First-principles data

LiNbO3-type lithium tantalate, hole transport by PBEsol on HSE06 bands + spin-orbit coupling => drift mobility at 300 K (a) 5.7 cm²/(V s), drift mobility at 300 K (c) 4.5 cm²/(V s)
2H-tungsten ditelluride, electron carriers by PBEsol on HSE06 bands + spin-orbit coupling (remark: Along at least one direction, the mobility isn't converged) => drift mobility at 300 K 150 cm²/(V s), weighted mobility at 300 K 310 cm²/(V s), diffusion coefficient at 300 K 3.9 cm²/s, momentum relaxation time at 300 K 40 fs, conductivity mass at 300 K 0.46 m_e, density of states mass of all valleys at 300 K 1.6 m_e
InP (indium phosphide), hole transport by PBEsol on HSE06 bands + spin-orbit coupling => drift mobility at 300 K 200 cm²/(V s), weighted mobility at 300 K 170 cm²/(V s), diffusion coefficient at 300 K 5.2 cm²/s, momentum relaxation time at 300 K 63 fs, acoustic branches share of resistance to nearest 5 percent 25, conductivity mass at 300 K 0.56 m_e